Computed values

Zr3Cu2Au (space group P4mm)
functional: DFT (r2SCAN)
Vzz(Au): -8.05 ×10²¹ V/m²
gold electric field gradient (EFG) asymmetry parameter: 0.00
Au NQCC (absolute value): 106 MHz
Au NQR frequency ν_NQR (highest line): 53.2 MHz

tetragonal NiPt4Cu3 (space group I4/mmm)
functional: DFT (r2SCAN)
Vzz(Pt): 5.89 ×10²¹ V/m²
platinum electric field gradient (EFG) asymmetry parameter: 0.21

Sc8Cu2Ga (space group C2/m)
functional: DFT (r2SCAN)
Vzz(Cu): -2.69 ×10²¹ V/m²
copper electric field gradient (EFG) asymmetry parameter: 0.69
Cu NQCC (absolute value): 14.3 MHz
Cu NQR frequency ν_NQR (highest line): 7.71 MHz
Vzz(Ga): 2.11 ×10²¹ V/m²
gallium electric field gradient (EFG) asymmetry parameter: 0.86

FrPtTl (space group C2/m)
functional: DFT (r2SCAN)
Vzz(Pt): -10.2 ×10²¹ V/m²
platinum electric field gradient (EFG) asymmetry parameter: 0.20